At the HSE06 on r2SCAN+rVV10 geometries level, Y-doped tetragonal (P42/nmc) ZrO2 with Y on 6.25% of cation sites and compensating vacancies on 1.56% of O sites (εxx = εyy = +2% referred to the polar phase's (001) plane, this phase's own lowest-energy orientation, one SQS realization, Zr30Y2O63) (remark: not checked against measurements; the tetragonal cell is distorted, and is tetragonal only on average) shows a theoretical band gap (counting any defect levels) of 5.59 eV.

At the r2SCAN+rVV10 level, zinc and titanium co-doped zinc blende AlN, 16.7 at.% Zn and 16.7 at.% Ti on the cation sublattice (stress-free, Al32Zn8Ti8N48 SQS supercell, one configuration) (remark: the same calculation in HSE06 missed its lab check) shows a theoretical band gap (counting any defect levels) of 1.94 eV.